r²SCAN predicts that gallium tin telluride (Ga2SnTe) (space group I-42d, tetragonal) has a length of lattice vector a of 6.194 Å and a c-axis lattice parameter of 12.50 Å.